First-principles data

## ScBiO3 (P-3m1)
rSCAN results
remark: doubtful: it includes the strain energy of another functional's geometry
enthalpy of formation: -2.43 eV atom⁻¹

## HfNi2PdSi4 (Pm), under uniaxial strain of +2.4% in the [001] direction, other dimensions fixed
r2SCAN meta-GGA results
remark: doubtful: it relaxed to a cell whose proportions differ from the given one's by over 8%
N(E) within ~0.2 eV of EF: 0.372 states/eV per atom
E_strain: 4.199 meV atom⁻¹
uniaxial normal stress (compression negative): 4.271 GPa